{"compound": "N6Ta4TiV", "space_group": "P-6, hexagonal", "method": "rMS-RPBEl", "N(E) within ~0.4 eV of E_F [states/eV per atom]": 0.172}
{"compound": "Ba2Ga3In2Si3", "space_group": "C2, monoclinic", "method": "r2SCAN-L", "N(E) within ~0.4 eV of E_F [states/eV per atom]": 0.329}
{"compound": "In2Sc2Ni", "space_group": "Fmmm", "method": "DFT (PBEsol)", "N(E) within ~0.4 eV of E_F [states/eV per atom]": 0.817, "highest phonon frequency at q = 0 for the cell used in the calculation [cm^-1]": 230.3}
{"compound": "Al3HgSc6Zn2", "space_group": "Cmmm, orthorhombic", "method": "r2SCAN+SOC", "N(E) within ~0.4 eV of E_F [states/eV per atom]": 0.587}